{"formula": "amorphous SiO₂ with a surface OH density of 4.1 nm⁻²", "case": "etch step (*O)2SiF2 + H2O(g) + H2O(g) → (*O)SiF2(OH) + *OH + H2O(g) (H2O breaking the Si-O back bond, with a second H2O as the proton's relay; once the site has reacted with 1 HF), at the Si that starts bonded to F at 1.57, F at 1.58, O at 1.60 and O at 1.61 Å, whose 1.61 Å bond breaks, 1.45 nm² cell", "xc": "HSE06-D3(BJ)//r²SCAN+rVV10", "remark": "r2SCAN+rVV10 missed its lab check on barriers; one patch of a glass that a learned potential made; one site of one small amorphous model; the surface is metastable, as it has a lower form", "activation energy from the adsorbed state [eV]": 0.98, "ΔE‡ measured from the separated reactants [eV]": -0.40, "overall activation energy (maximum energy rise from any state to any later state, desorption included) [eV]": 0.98}
{"formula": "Si(100)(2×1)-F, one F atop each dimer atom", "case": "etch step F(g) → F (on the site's own Ge), with the surface's Si-Si and Ge-F parted (the first reaction of F• near the Ge-Si back bond of (*Si)GeF3; once the site has reacted with 2 F2; Ge in place of the reacting Si atom), 1.18 nm² cell", "xc": "r²SCAN+rVV10", "remark": "this method missed its lab check on barriers; another bond may react more easily; no saddle was found; semilocal DFT tends to lower or remove radicals' barriers", "activation energy from the initial state [eV]": 0.00}